Computed values

Task: estimate the r2SCAN meta-GGA result for the monoclinic V4Rh (201) surface (C2/m, #12).
Answer: electron work function 3.97 eV

Task: estimate the r2SCAN+U+rVV10 result for monoclinic SnVO2 (P2_1/c, #14).
Answer: volume per atom 15.1 Å³/atom

Q: What does r2SCAN+rVV10 give for trigonal FeHfNS2 (P-3m1, #164)?
A: The calculated density is 6.00 g/cm^3, the energy relative to competing phases is 85 meV atom⁻¹ and the cohesive energy (E_coh) is 5.73 eV/atom.

Task: estimate the r2SCAN+U result for tetragonal V4O5 (I4/m, #87).
Answer: theoretical minimum vertical gap between the valence and conduction bands 0.86 eV

Task: estimate the r2SCAN+rVV10 result for tetragonal CuAu2TiSe4 (P-42m, #111).
Answer: volume per atom 24.7 Å³/atom

Q: What does r2SCAN meta-GGA give for monoclinic HfTi2O6 (C2/c, #15)?
A: The theoretical minimum vertical gap between the valence and conduction bands is 3.19 eV.

Task: estimate the derived from diffusion Monte Carlo on cohesion (with LDA's fixed nodes) and from the RPA on formation and cohesion (on r2SCAN's orbitals) result for alpha-PbO2-type magnesium difluoride.
Answer: RPA underbinding in the cohesive energy 0.25 eV/atom

Task: estimate the r2SCAN meta-GGA result for orthorhombic AlGe2N3 (Pca2_1, #29).
Answer: volume per atom 12.6 Å³/atom

Q: What does r2SCAN meta-GGA give for orthorhombic CaPdO2 (Cmcm, #63)?
A: The volume per atom is 14.3 Å³/atom.

Q: What does r2SCAN+U give for CuFeO2 (P3m1)?
A: The formation energy per atom is -1.05 eV/atom.
Measurements on CuFeO2 (R-3m) find a formation enthalpy of -122.5 kcal/mol, or -1.328 eV/atom (298 K).

Task: estimate the r2SCAN meta-GGA result for tetragonal HfAl4GeSb (P4/nmm, #129).
Answer: volume per atom 19.5 Å³/atom

Task: estimate the r2SCAN meta-GGA result for tetragonal CaNi5N4 (P4/mmm, #123).
Answer: calculated density 5.52 g/cm^3, energy relative to competing phases 289 meV atom⁻¹, cohesive energy (E_coh) 4.39 eV/atom and N(EF) 0.35 per eV per atom

Task: estimate the r2SCAN meta-GGA result for the (2-1-16) surface of InVF6 (R-3).
Answer: surface energy γ 0.82 J/m^2

Q: What does r2SCAN meta-GGA give for orthorhombic TaCoSi2 (Immm, #71)?
A: The formation energy per atom is -0.52 eV/atom.

Q: What does r2SCAN+rVV10 give for Al2MoTe4 (Cmcm)?
A: The calculated density is 4.65 g/cm^3, the energy relative to competing phases is 76 meV atom⁻¹, the cohesive energy (E_coh) is 3.73 eV/atom and the N(EF) is 0.23 per eV per atom.

Task: estimate the r2SCAN meta-GGA result for G-lanthanum pyrosilicate.
Answer: r2SCAN electronic dielectric constant 3.20